First-principles data

| Formula | Space group | System | Theory | Result |
|---|---|---|---|---|
| FeAlGe | P4$_{2}$/mmc | - | DFT (r2SCAN) | average volume per atom 15.1 Å3/atom |
| Mg$_{5}$TeSe$_{4}$ | P3m1 | - | hybrid DFT (HSE06) | calculated direct gap E$_{g}$^dir 2.41 eV; calculated band gap in the presence of spin-orbit coupling 2.12 eV; calculated E$_{g}$^dir (with SOC) 2.12 eV |
| BaSrPdAl | R3m | - | r2SCAN+rVV10 | density of electronic states at ε$_{F}$ 0.67 per eV per atom |
| RbInSb | C2/m | 121Sb Mössbauer parameters | r2SCAN+rVV10 | Sb isomer shift relative to InSb 0.10 mm/s; quadrupole coupling eQV_zz at the Sb site 4.59 mm/s; electric field gradient (EFG) V$_{zz}$ at antimony nuclei -10.5 ×10²¹ V/m²; EFG asymmetry parameter η at the Sb site 0.05 |
| BaSn$_{3}$Ge | Cm | - | DFT (r2SCAN) | average volume per atom 30.6 Å3/atom |
| TiNb14Cr | Cmmm | - | DFT (r2SCAN) | intraband plasma frequency 5.47 eV; root-mean-square Fermi velocity 4.18 ×10⁵ m/s; product of resistivity and mean free path 7.53 ×10⁻¹⁶ Ω m²; lowest free-carrier plasma energy 4.51 eV; largest intraband plasma frequency 6.62 eV; resistivity–mean free path product along the best axis 5.24 ×10⁻¹⁶ Ω m² |
| Li$_{5}$PuSe$_{4}$ | Immm | - | hybrid DFT (HSE06) | calculated E$_{g}$ 2.84 eV |
| Ca$_{2}$ZnAl$_{2}$ | Immm | - | DFT (r2SCAN) | mean net atomic charge of Ca from Bader analysis 1.30 e; mean net atomic charge of Zn from Bader analysis -1.52 e; mean net atomic charge of Al from Bader analysis -0.54 e |
| SrNi3Rh4O12 | Im-3 | - | r2SCAN+U | enthalpy of formation -1.25 eV per atom |
| Tl$_{2}$NiAsF$_{6}$ | P-1 | - | r2SCAN+U | magnitude of the spin contribution to the nickel magnetic moment in the presence of SOC 1.74 μB; magnitude of the spin contribution to the arsenic magnetic moment in the presence of SOC 0.21 μB |
| C$_{17}$H$_{16}$INO$_{2}$ | P2$_{1}$ | - | r2SCAN+rVV10 | unsigned quadrupole coupling constant (QCC) of I 1774 MHz; highest zero-field quadrupole resonance frequency of the I nuclei 532 MHz |
| LaCuZn | Pnma | - | DFT (r2SCAN) | ρλ product along the least favorable axis 28.8 ×10⁻¹⁶ Ω m² |
| Cu$_{3}$PO$_{4}$ | P-3m1 | - | hybrid DFT (HSE06) | calculated E$_{g}$ 1.97 eV |
| RbKBeH4 | Cmcm | - | DFT (r2SCAN) | unsigned quadrupole coupling constant (QCC) of K 4.03 MHz; highest zero-field quadrupole resonance frequency of the K nuclei 2.03 MHz; electric field gradient (EFG) V$_{zz}$ at beryllium nuclei -0.045 ×10²¹ V/m²; EFG asymmetry parameter η at the Be site 0.86; unsigned quadrupole coupling constant (QCC) of Be 0.058 MHz; highest zero-field quadrupole resonance frequency of the Be nuclei 0.032 MHz |
| CrPd6Cu5 | Cmmm | - | DFT (r2SCAN) | NN Pd–Cu separation 2.58 Å; NN Cr–Pd separation 2.60 Å |
| Na2GaPuBr6 | R3 | - | r2SCAN+U | enthalpy of formation -1.61 eV per atom |
| Ag$_{2}$HgF$_{8}$ | P4/mcc | - | DFT (r2SCAN) | basal-plane hole effective mass 3.3 m_e; hole effective mass along c 2.5 m_e |
| Ir$_{5}$CuGa$_{4}$ | P4/mmm | - | DFT (r2SCAN) | density of electronic states at ε$_{F}$ 0.26 per eV per atom |
| NiTe | P4/nmm | - | r2SCAN+rVV10 | DOS at E$_{F}$ with SOC 0.58 per eV per atom |
| Sc$_{3}$Pt$_{2}$CuIn$_{3}$ | P-62m | - | DFT (r2SCAN) | imaginary dielectric function ε$_{2}$ (interband only) at 0.5 eV 23; imaginary dielectric function ε$_{2}$ (interband only) at 0.75 eV 12; imaginary dielectric function ε$_{2}$ (interband only) at 1 eV 23; imaginary dielectric function ε$_{2}$ (interband only) at 1.25 eV 36; imaginary dielectric function ε$_{2}$ (interband only) at 1.5 eV 37; imaginary dielectric function ε$_{2}$ (interband only) at 2 eV 23 |
| LaNiCu$_{2}$Al$_{4}$ | R-3m | - | DFT (r2SCAN) | NN Ni–Al separation 2.42 Å; NN Cu–Al separation 2.47 Å; NN La–Al separation 3.19 Å |
| MgAu6Zn6 | P6/mmm | - | DFT (r2SCAN) | enthalpy of formation -0.26 eV per atom |
| Cr$_{4}$OF$_{11}$ | C2 | - | r2SCAN+U | average volume per atom 11.4 Å3/atom |
| C$_{15}$H$_{18}$Cl$_{2}$O$_{3}$ | P-1 | - | r2SCAN+rVV10 | mean net atomic charge of C from Bader analysis 0.18 e; mean net atomic charge of H from Bader analysis 0.08 e; mean net atomic charge of O from Bader analysis -1.19 e; mean net atomic charge of Cl from Bader analysis -0.25 e |